Compound & Symmetry & Method & Directionally averaged hole effective mass (harmonic mean) [m_e] \\
\hline
orthorhombic ordered Sc$_{0.5}$In$_{0.25}$Al$_{0.25}$N & #65 & PBE & 0.291 \\